{"compound": "HfMgGeO5", "space_group": "Cmc21", "method": "TM", "mixing enthalpy with respect to Cmcm MgGe2O5 and Cmcm MgHf2O5 [meV per atom]": 34.60}